DD-PBE0 on HSE06 geometries gives a W-for-Al substitution (W_Al) in wurtzite AlN (P63mc) (charge +2, spin 1/2, about Cs symmetry, nucleus: Al with 4 N at 1.87 to 1.96 Å, 3.23 Å from the atom with the most spin) (remark: the isotropic part lacks core polarization) an isotropic component of the aluminum-27 hyperfine interaction of 25.9 MHz and a ²⁷Al anisotropic hyperfine constant b (A∥ = a + 2b) of 2.89 MHz.